formula & space group & system & method & remark & formation energy [eV] \\
\hline
Rb2VCl5Br & I4mm & neutral Br vacancy, 36-atom cell, from the pure elements & r²SCAN+D3(BJ) & doubtful: the run may have ended in a false, metastable or unconverged electronic or spin state & 0.52 \\
RbNaPtAs2 & C2/c & neutral sodium-site vacancy (V_Na), 30-atom cell, from the pure elements & MACE-MPA-0 (machine-learned potential) & - & 0.75 \\